First-principles data

Task: estimate the HSE result for an Al vacancy near the Si3N4/Al0.25Ga0.75N interface, polar faces of Al0.25Ga0.75N (3.2 Å into the Al0.25Ga0.75N from interface 1, the metal face, (0001), of Al0.25Ga0.75N against Si3N4, at a site bonded to 4 N) (remark: one site in one model; the defect moves or rebonds away from this site; this method missed its lab check).
Answer: isotropic N-14 hyperfine coupling of the atom with the most spin (charge state -2) 36.8 MHz